Simulation summary

## TiSnO4 (space group P2/c)
DFT-r2SCAN results
shear modulus: 97 GPa
Young's modulus: 253 GPa

## RhSn2 (space group I4/mcm)
DFT-r2SCAN results
shear modulus: 55 GPa
Young's modulus: 143 GPa

## Na5Au13 (space group R3m)
DFT-r2SCAN results
shear modulus: 28 GPa
Young's modulus: 75 GPa

## Tl2GeTe3 (space group Pnma)
r2SCAN+rVV10 results
shear modulus: 11 GPa
Young's modulus: 29 GPa

## Ti2Be3Ga (space group R-3m)
DFT-r2SCAN results
shear modulus: 120.5 GPa
Young's modulus: 277 GPa

## TiBeB (space group P6_3/mmc)
DFT-r2SCAN results
shear modulus: 138 GPa
Young's modulus: 331 GPa

## CsKHg2F6 (space group P4/mmm)
DFT-r2SCAN results
shear modulus: 13 GPa
Young's modulus: 36 GPa

## GdCo3Be2 (space group P6/mmm)
DFT-r2SCAN results
shear modulus: 81 GPa
Young's modulus: 200 GPa

## Cr2BeB3 (space group P63/mmc)
DFT-r2SCAN results
shear modulus: 205 GPa
Young's modulus: 486 GPa

## YbAu4 (space group I4/m)
DFT-PBE results
shear modulus: 22.4 GPa
Young's modulus: 62 GPa

## Fe2Ni3Be (space group P4/mmm)
DFT-r2SCAN results
shear modulus: 100 GPa
Young's modulus: 257 GPa

## SrCo2BeSi (space group I4mm)
DFT-r2SCAN results
shear modulus: 54 GPa
Young's modulus: 130 GPa